Calculated properties

PET-OMAD-S (machine-learned potential) run on HfTi3Ta4Ge4 [I4mm] finished: volume = 17.1 Å³ per atom
DFT-r2SCAN run on Cu5Si [P-62m] finished: energy of formation = -0.05 eV per atom
DFT-HSE06 run on PdNiGe [P4/nmm], -1% strain applied along the [001] axis finished: volume = 13.3 Å³ per atom
RS-DDH run on CdSbO2F [P2_1/m], (100) biaxial strain, ε = +1% finished: theoretical band gap = 3.91 eV